DFT results

ZrHfO4 (P-4m2), neutral Zr vacancy, under +1% of biaxial strain in the (001) plane, 24-atom cell by PBEsol => average displacement of first-nearest-neighbor atoms away from the defect site 0.086 Å, maximum host-atom displacement 0.220 Å
paraelectric SbSI, Vac_S⁰, 24 atoms/cell by r2SCAN+D3(BJ) => average displacement of first-nearest-neighbor atoms away from the defect site -0.127 Å, maximum host-atom displacement 0.487 Å
BiSb3Se2Te4 (Cm), Vac_Sb⁰ (site 1 of 3), 30 atoms/cell by PBE+D3(BJ) => average displacement of first-nearest-neighbor atoms away from the defect site -0.062 Å, maximum host-atom displacement 0.141 Å
ZrScHg6 (P-6m2), neutral Zr-on-Hg antisite (site 1 of 2), 24-atom cell by r2SCAN => average displacement of first-nearest-neighbor atoms away from the defect site -0.020 Å, maximum host-atom displacement 0.188 Å
MnS (R-3m), neutral S vacancy, 28-atom cell by PBEsol => average displacement of first-nearest-neighbor atoms away from the defect site -0.237 Å, maximum host-atom displacement 0.644 Å
PtSiS (P213), Vac_Si⁰, 24 atoms/cell by PBE => average displacement of first-nearest-neighbor atoms away from the defect site 0.017 Å, maximum host-atom displacement 0.217 Å
B2SbAs (P-4m2), Vac_As⁰, 32 atoms/cell by PBEsol => average displacement of first-nearest-neighbor atoms away from the defect site 0.213 Å, maximum host-atom displacement 0.222 Å
YSc4In2N7 (Cm), Vac_N⁰ (next to 2 In and 4 Sc), 28 atoms/cell by PBEsol => average displacement of first-nearest-neighbor atoms away from the defect site 0.054 Å, maximum host-atom displacement 0.120 Å
Si4C3Ge (P-43m), neutral C vacancy, 64-atom cell by PBE => average displacement of first-nearest-neighbor atoms away from the defect site 0.044 Å, maximum host-atom displacement 0.340 Å
CuAl7 (Cmmm), Cu_Al⁰ (next to 11 Al and 1 Cu), 32 atoms/cell by PBE => average displacement of first-nearest-neighbor atoms away from the defect site -0.050 Å, maximum host-atom displacement 0.155 Å
W2Mo2Ge3Si5 (Pm), neutral Si-on-W antisite (next to 4 Ge and 6 Si), 24-atom cell by PBEsol => average displacement of first-nearest-neighbor atoms away from the defect site 0.030 Å, maximum host-atom displacement 0.219 Å
TaWSSe3 (P3m1), Vac_Ta⁰, 24 atoms/cell by PBE+D3(BJ) => average displacement of first-nearest-neighbor atoms away from the defect site 0.032 Å, maximum host-atom displacement 0.145 Å